r²SCAN on r²SCAN+rVV10 geometries predicts that a surface Zn atom (bonded to 3 O, and to N of the adsorbate; 1.2 Å below the adsorbate-free surface's top heavy atom; one of 2 alike) beside the adsorbed product of the step O-H* + Hf(NMe2)4 → O-Hf(NMe2)3* + HNMe2 on hydroxyl-terminated wurtzite ZnO(0001) with bridging OH at a surface density of 5.6 nm⁻² (surface coverage 0.92 nm⁻²) (remark: the slab has an unscreened polarization field; the product may have lower forms) has a Bader charge of Zn (ground state) of 1.23 e, a Bader charge of Zn (with the core hole, counting its charge) of 1.80 e and a range of the initial-state Zn 2p3/2 shifts over the like atoms (highest less lowest) of 0.15 eV.